Simulation summary

Q: What does HSE06 give for a neutral vacancy on the Pt sublattice (VPt) (site 4 of 4) in Pt₉SnZn₂ (P4/mmm, #123) (24-atom supercell)?
A: The density of states within about 0.4 eV of the Fermi level is 0.520 states/eV per atom.